Simulation summary

HSE06 with spin–orbit coupling gives InP/Hg0.375Zn0.625S0.0625Se0.9375 on InP(110) a valence band lineup (InP measured from Hg0.375Zn0.625S0.0625Se0.9375) of 0.126 eV, a computed energy gap of InP of 1.38 eV and a computed energy gap of Hg0.375Zn0.625S0.0625Se0.9375 of 1.09 eV.